Computed values

At the HSE06-D3(BJ)//r2SCAN+rVV10 level, the reaction N-AlMe(OiPr)* + H → N-AlMe* + iPrOH (ligand's removal by a hydrogen atom; following N-H* + AlMe2(OiPr) → N-AlMe(OiPr)* + CH4; the grafted Al is bonded to one N and one NH2 of the surface) on AlN(10-10), with one NH2 on each top Al and one H on each top N (0.93 nm² cell) (remark: not checked against measurements) shows an Ea from the adsorbed state of 0.68 eV, an ETS − E(separated reactants) of 0.54 eV, a reverse reaction barrier relative to the adsorbed product state of 0.05 eV and a ΔE‡_overall, largest rise from any state to a subsequent one, desorption step included of 0.82 eV.

At the r2SCAN with spin–orbit coupling level, tetragonal Al3AuLa (space group I4mm) (after r2SCAN structural relaxation) shows a specific Sharvin conductance, (001) plane of 0.311 ×10¹⁵ S/m², a specific Sharvin conductance, (100) plane of 0.336 ×10¹⁵ S/m², a specific Sharvin conductance, (110) plane of 0.308 ×10¹⁵ S/m², a specific Sharvin conductance, (101) plane of 0.339 ×10¹⁵ S/m² and a specific Sharvin conductance, (111) plane of 0.314 ×10¹⁵ S/m².